Calculated properties

formula, symmetry, case, theory, remark, result
MoAg, Cmmm, uniaxial [100] strain of -1.2%, DFT (PBEsol), -, longest center-to-vertex distance in the Ag coordination polyhedron 3.369 Å; strain averaged over the two transverse directions 0.634 %
Ru2PtAgAl, I4mm, +3% uniaxial strain along [110], MACE-MPA-0 (machine-learned potential), -, mean atomic volume 14.9 A^3/atom
HfGeSi2O8, Pm, -, PET-OMAD-S+D3(BJ) (machine-learned potential), without LO-TO splitting, ω_max(Γ) 899 cm^-1
ordered Mg0.25Cd0.5Hg0.25S, Amm2, -, DFT (PBE), -, directional harmonic mean hole mass ⟨1/mh*⟩⁻¹ 0.295 m_e; Voigt–Reuss–Hill shear modulus 17.30 GPa; Young's modulus E in the Hill approximation 46.83 GPa